DFT results

Calculations on a Si dopant on an As site (next to 3 Ga and 1 In) in As₂Ga₂In₃Sb₃ in Cm (1 in 6) with MACE-MPA-0 (machine-learned potential) yield a ΔE_sub of 0.81 eV.
Calculations on Cd substituting for Al (site 2 of 6) in Al3PAs2 in Cm (1 in 18) with LDA (remark: doubtful: it includes the strain energy of another functional's geometry) yield a ΔE_sub of 1.85 eV.
With PBE, we obtain for Sb substituting for S (next to 4 Zn) in MgZnSSe in P3m1 (1 in 12) a ΔE_sub of 2.66 eV.
Calculations on an Al dopant on a Ge site (9-fold site) in Ge₂Pd₆Si in P3 (1 in 6) with r²SCAN (remark: doubtful: it includes the strain energy of another functional's geometry) yield a ΔE_sub of -0.72 eV.
With PET-OMat-S (machine-learned potential), we obtain for a Sn dopant on an As site in zincblende AsGa in F-43m (1 in 16) a ΔE_sub of 1.36 eV.
Calculations on a Ti dopant on an In site (site 2 of 3) in ordered In₀.₆Al₀.₄N in R3m (1 in 12) with MACE-MPA-0 (machine-learned potential) yield a ΔE_sub of -3.65 eV.
With PET-OMat-S (machine-learned potential), we obtain for a Pd dopant on a Rh site in C16 RhZr₂ (1 in 8) a ΔE_sub of 0.28 eV.
Calculations on Se substituting for Te (next to 3 Bi) in GeBiSbTe4 in R3m (1 in 16) with LDA (remark: doubtful: it includes the strain energy of another functional's geometry) yield a ΔE_sub of -0.21 eV.
With PBE+D3(BJ), we obtain for a P dopant on a S site in SSb₂SeTe in R3m (under -1.5% of biaxial strain in the (0001) plane, 1 in 7) a ΔE_sub of 1.23 eV.
With PBEsol, we obtain for a Sn dopant on a Sb site in ordered InP₀.₅Sb₀.₅ in R3m (1 in 7) a ΔE_sub of 0.64 eV.
Calculations on a Cd dopant on an In site (site 1 of 2) in ordered Ga₀.₅In₀.₅As in P3m1 (1 in 8) with PBE (remark: doubtful: it includes the strain energy of another functional's geometry) yield a ΔE_sub of 0.61 eV.
Calculations on an As dopant on a S site in PtSSe₃Sn in P3m1 (1 in 4) with LDA (remark: doubtful: it includes the strain energy of another functional's geometry) yield a ΔE_sub of 1.07 eV.